Calculated properties

When a neutral Mg vacancy defect in Mg₂Ag₅Sn (#55) (Mg-rich) is calculated with DFT-r2SCAN, the defect formation energy is 1.2 eV.
We ran DFT-r2SCAN on a neutral Cu vacancy in YCuS2 (P3m1) (Cu-rich) and found that its defect formation energy is 0.6 eV.
When a neutral Fe vacancy defect in Nb₄Fe₄Si₇ (#139) (Fe-rich) is calculated with DFT-r2SCAN, the defect formation energy is 1.3 eV.
When a neutral Zn vacancy defect in ordered ZnTe₀.₅Se₀.₅ (#160) (Zn-rich) is calculated with DFT-r2SCAN, the defect formation energy is 2.4 eV.
We ran r2SCAN+rVV10 on a neutral Bi vacancy defect in bismuth oxyselenide (#139) (Bi-rich) and found that its defect formation energy is 4.1 eV.
We ran DFT-r2SCAN on a neutral Cu vacancy in CuAlOSe (P4/nmm) (Cu-rich) and found that its defect formation energy is -0.9 eV.
We ran DFT-r2SCAN on a neutral Fe vacancy defect in Mn₂Fe₅Al (#139) (Fe-rich) and found that its defect formation energy is 1.5 eV.
When a neutral Bi vacancy defect in La₃BiS₆ (#148) (Bi-rich) is calculated with DFT-r2SCAN, the defect formation energy is 4.2 eV.
We ran DFT-r2SCAN on a neutral Nb vacancy defect in Nb₂MoO₈ (#1) (Nb-rich) and found that its defect formation energy is 13.8 eV.
We ran DFT-HSE06 on a neutral O vacancy in ZnO (F-43m) (O-rich) and found that its defect formation energy is 4.0 eV.
We ran DFT-r2SCAN on a neutral Cu vacancy in Li2Cu4S3 (C2/m) (Cu-rich) and found that its defect formation energy is -0.6 eV.
When a neutral B vacancy defect in Rb₃Y(BO₃)₂ (#58) (B-rich) is calculated with DFT-r2SCAN, the defect formation energy is 9.7 eV.
When a neutral N vacancy in Ba3MoN3 (R-3) (N-rich) is calculated with DFT-r2SCAN, the defect formation energy is 2.9 eV.
When a neutral Sc vacancy defect in MnSc₂O₄ (#74) (Sc-rich) is calculated with DFT-r2SCAN, the defect formation energy is 6.1 eV.
When a neutral Mg vacancy defect in BaMg₂Bi₂ (#164) (Mg-rich) is calculated with DFT-r2SCAN, the defect formation energy is 2.5 eV.
When a neutral Pd vacancy defect in TiPd₃Al (#63) (Pd-rich) is calculated with DFT-r2SCAN, the defect formation energy is 1.6 eV.
When a neutral O vacancy defect in distrontium iridium tetroxide (#55) (O-rich) is calculated with DFT-r2SCAN, the defect formation energy is 3.8 eV.
When a neutral Ho vacancy defect in half-Heusler HoPtSb (Ho-rich) is calculated with DFT-r2SCAN, the defect formation energy is 4.2 eV.
When a neutral O vacancy defect in Ba₃Sc₂Cr₂As₂O₅ (#139) (O-rich) is calculated with DFT-r2SCAN, the defect formation energy is 5.2 eV.
When a neutral vanadium vacancy defect in V₂Ru₃Si (#65) (V-rich) is calculated with DFT-r2SCAN, the defect formation energy is 0.9 eV.
We ran r2SCAN+U on a neutral O vacancy defect in MgNiSi₂O₆ (#15) (O-rich) and found that its defect formation energy is 6.0 eV.
When a neutral Zn vacancy defect in Zn₂Sn₂As₃N (#5) (Zn-rich) is calculated with DFT-r2SCAN, the defect formation energy is 2.3 eV.
When a neutral N vacancy defect in Nd₃B₂N₄ (#71) (N-rich) is calculated with DFT-r2SCAN, the defect formation energy is 3.2 eV.
When a neutral Zn vacancy defect in K₂Zn₂Mo₃O₁₂ (#14) (Zn-rich) is calculated with r2SCAN+U, the defect formation energy is 6.1 eV.
When a neutral Ca vacancy in Ca2Pd2Al (C2/c) (Ca-rich) is calculated with DFT-r2SCAN, the defect formation energy is 2.5 eV.
When a neutral Zn vacancy defect in Sc₃RhZn₂ (#65) (Zn-rich) is calculated with DFT-r2SCAN, the defect formation energy is 1.5 eV.
We ran r2SCAN+rVV10 on a neutral S vacancy defect in Cu₂HgSnTe₂S₂ (#5) (S-rich) and found that its defect formation energy is 1.6 eV.
We ran DFT-r2SCAN on a neutral Ga vacancy defect in ordered Ga₀.₅Al₀.₅N (#33) (Ga-rich) and found that its defect formation energy is 7.5 eV.
We ran DFT-r2SCAN on a neutral Ta vacancy in Sc2Ta3Ge4 (P21/c) (Ta-rich) and found that its defect formation energy is 2.0 eV.
We ran DFT-r2SCAN on a neutral N vacancy defect in Ti₆Ga₂N (#123) (N-rich) and found that its defect formation energy is 4.1 eV.
When a neutral Sr vacancy defect in Sr₂AgZn (#38) (Sr-rich) is calculated with DFT-r2SCAN, the defect formation energy is 1.6 eV.
We ran DFT-r2SCAN on a neutral Sc vacancy in Sc4AgIn3 (P4/mmm) (Sc-rich) and found that its defect formation energy is 1.5 eV.